Computed values

crystal & case & theory & remark & result \\
\hline
MoSi-terminated Mo$_3$Si(001)–RuAl(110) interface & - & r2SCAN+rVV10 & - & work of separation 4.33 J/m²; work of adhesion (at most twice the metal's surface energy) 4.33 J/m²; contact angle 53 degrees; spacing 2.10 Å \\
Ni(111) on WO3(010) (monoclinic tungsten trioxide structure) & - & r2SCAN+rVV10 & this method failed a lab check: a work of adhesion's change between two substrates & work of separation 0.93 J/m²; work of adhesion (at most twice the metal's surface energy) 0.93 J/m²; contact angle 129 degrees \\
Pnma Na2S5(011) on Pna21 ZnGeN2(010) & - & r2SCAN+rVV10 with HSE06 band edges & - & valence offset (film less substrate) 0.58 eV; conduction offset (film less substrate) 0.09 eV \\
Ti$_2$CCl$_2$/ML InSe junction & - & r2SCAN+rVV10 & - & unrelaxed work of separation 0.207 J/m²; spacing 3.441 Å; work function of the contact 4.865 eV; change of vacuum level on adding the sheet 0.061 eV \\
Bi3Zr on amorphous ZrO2 & - & r2SCAN & a learned potential made the glass & work function of the parted electrode 3.666 eV; unrelaxed work of separation 1.092 J/m² \\
La$_3$Cd on an amorphous HfO$_2$ substrate & - & r2SCAN & a learned potential made the glass & work function of the parted electrode 2.689 eV \\
BaSi on an amorphous HfO$_2$ substrate & - & r2SCAN & a learned potential made the glass; this method failed a lab check: effective work function on HfO₂ & effective work function 3.334 eV \\
LaPd$_5$–AlGaN$_2$(10$\bar{1}$0) interface & - & r2SCAN with HSE06 band edges & this method failed its lab check & electron barrier 2.16 eV; hole barrier 2.03 eV \\
P2$_1$/m Nb$_2$Se$_3$(10$\bar{1}$)/Pnna GeAsSe(001) junction & - & r2SCAN+rVV10 & this method failed a lab check: work of separation & work of separation 0.28 J/m² \\
As in place of Si at the interface of MoSi2(110) on Si(111) & 1.95×10¹⁴ per cm² & HSE06 & the contact is strongly strained; an idealized interface; the same calculation in r2SCAN failed its lab check & energy relative to the main interface site (in place of Si, in the interior of Si) 0.61 eV; energy relative to the main interface site (in place of Si, in the third atomic layer of Si) 0.49 eV; energy relative to the main interface site (in place of Si, in the first atomic layer of MoSi2) 0.00 eV; energy relative to the main interface site (in place of Si, in the interior of MoSi2) 1.14 eV \\
PtCoO$_2$–ZnO(000$\bar{1}$) interface & - & r2SCAN with HSE06 band edges & this method failed its lab check & electron barrier 1.80 eV; hole barrier 0.70 eV \\
P$\bar{4}$m2 InGaP$_2$(100) [zincblende (110)] covered by Fd$\bar{3}$m Ge(110) & - & r2SCAN+rVV10 & not checked against measurements & valence offset (film less substrate) 0.85 eV; conduction offset (film less substrate) -0.17 eV \\
amorphous Si0.7Hf0.3O1.71N0.19 on AlGaAs2 & - & dielectric-dependent PBE0 & a learned potential made the glass; this method failed its lab check & computed insulator gap 7.591 eV \\
I4/mmm Sr$_2$TiO$_4$(001)/P31c Si$_3$N$_4$(10$\bar{1}$0) junction & - & r2SCAN+rVV10 & - & work of separation 2.25 J/m²; shortest distance across 1.60 Å; interface dipole -2.53 eV \\
In$_{0.9375}$Ga$_{0.0625}$As/In$_{0.6875}$Al$_{0.125}$Ga$_{0.1875}$As$_{0.8125}$Sb$_{0.1875}$ interface grown on GaSb(001) & - & HSE06 with spin–orbit coupling & - & electron barrier from the first layer into the second 0.209 eV; hole barrier from the first layer into the second -0.115 eV; computed first layer's gap 0.241 eV; computed second layer's gap 0.335 eV \\
YF$_3$(111)–Ag(001) interface & - & r2SCAN+rVV10 & - & spacing 2.08 Å \\
Yb$_3$Ge$_5$–InGaP$_2$(001) interface & - & r2SCAN with HSE06 band edges & this method failed a lab check: a barrier's change between two contacts on one III–V crystal; this method failed a lab check: a barrier's change between two nitrides or other such compounds on Si or Ge & electron barrier 0.27 eV; hole barrier 1.47 eV \\
AuGa$_2$–c-BN(001) interface & - & r2SCAN & - & interface energy 4.12 J/m² \\
Cmcm BaPd(010)/P$\bar{3}$m1 CaMg$_2$Bi$_2$(10$\bar{1}$1) junction & - & r2SCAN+rVV10 & - & shortest distance across 2.70 Å; interface dipole -1.09 eV \\
Pm$\bar{3}$m YPd$_3$(110)/Fd$\bar{3}$m Gd$_2$Ti$_2$O$_7$(110) junction & - & r2SCAN+rVV10 & - & shortest distance across 2.14 Å; interface dipole 0.64 eV \\
NiSi$_2$–InAlAs$_2$(110) interface & - & r2SCAN with HSE06 band edges & this method failed a lab check: a barrier's change between two contacts on one III–V crystal; this method failed a lab check: a barrier's change between two nitrides or other such compounds on Si or Ge & electron barrier 0.61 eV; hole barrier 0.75 eV \\
Cu$_3$Au(111)/ML PtS$_2$ junction & - & r2SCAN+rVV10 with HSE06 band edges & this method failed a lab check: a barrier's change between two contacts, against spectra & electron barrier 0.968 eV; hole barrier 1.682 eV \\
Pbcm CaNb$_2$O$_4$(100)/Pm$\bar{3}$m BaSnO$_3$(100) junction & - & r2SCAN+rVV10 & - & work of separation 2.07 J/m²; shortest distance across 2.05 Å; interface dipole -0.59 eV \\
TiAl-terminated Ti$_3$AlN(001)–Ba(110) interface & - & r2SCAN+rVV10 & - & work of separation 1.34 J/m²; work of adhesion (at most twice the metal's surface energy) 0.80 J/m²; contact angle 0 degrees; spacing 2.99 Å \\